Task: estimate the r²SCAN result for IrNiMo2 (No. 25) (remark: metallic, and in good metals electrons carry most of the heat).
Answer: electron thermal conductivity k_e at 300 K (WF law) 43 W/m·K, Pugh's ratio B/G 2.14, longitudinal sound velocity v_L 5.99 km s⁻¹, transverse sound velocity 3.21 km s⁻¹, average elastic wave velocity v_m 3.59 km s⁻¹, Debye temperature (Θ_D) 444 K and minimum lattice contribution to the thermal conductivity 1.2 W/m·K